First-principles data

Ba2Mg(BO3)2 (space group R-3m) by r²SCAN -> V_zz(O) -6.61 ×10²¹ V/m², oxygen electric field gradient (EFG) asymmetry parameter 0.67, unsigned quadrupole coupling constant (QCC) of O 4.09 MHz, highest zero-field quadrupole resonance frequency of the O nuclei 1.14 MHz
monoclinic Li2B2O4(OH)4 (space group P2_1/c) by r²SCAN+rVV10 -> elastic modulus c44 39.0 GPa, elastic modulus c55 10.5 GPa, elastic modulus c66 17.2 GPa, elastic modulus c15 -3.9 GPa, elastic modulus c25 -2.1 GPa, elastic modulus c35 -13.9 GPa
monoclinic V2Rh3Ir3 (space group Pm) by r²SCAN -> optical absorption per unit volume of a small spherical particle in water between 400 and 700 nm 5.3 μm²/μm³, optical absorption per unit volume of a small spherical particle in water between 700 and 1350 nm 2.1 μm²/μm³
Cs2NpI5Br (space group I4mm) by r²SCAN+rVV10 -> VB1–VB2 splitting in the spin channel of the VBM 0.00 eV
orthorhombic MgSn2Te3 (space group Fddd) by r²SCAN+rVV10 -> distance to the convex hull 38 meV per atom, cohesive energy per atom 3.20 eV/atom, D_calc 5.94 g/cc, ΔE_f with SOC -0.482 eV/atom
tetragonal Hf2Pd9Ga (space group P4/mmm) by r²SCAN -> V_zz(Ga) 0.26 ×10²¹ V/m², gallium electric field gradient (EFG) asymmetry parameter 0.00, unsigned quadrupole coupling constant (QCC) of Ga 1.09 MHz, highest zero-field quadrupole resonance frequency of the Ga nuclei 0.547 MHz
orthorhombic Zn2Te3O7(TeO3) (space group Pnma) by HSE -> theoretical direct band gap 3.96 eV, theoretical E_g (with SOC) 3.90 eV, theoretical spin-orbit-corrected direct band-gap energy 3.90 eV
Th3P4-type U3As4 by r²SCAN -> density of states at the Fermi energy 0.45 per eV per atom